Computed values

- BN (F-43m), substitutional S on the N site neighboring a B vacancy defect, charge -1, spin 1/2, about C3v symmetry, nucleus: B with 3 N at 1.54 to 1.57 Å and 1 S at 1.84 Å, 1.84 Å from the atom with the most spin, mean of 3 alike: HSE06 (remark: in a test radical the isotropic part was over 25% off the all-electron value) isotropic ¹¹B hyperfine coupling constant -3.13 MHz, A_dip(¹¹B) (A∥ = A_iso + 2A_dip) 1.37 MHz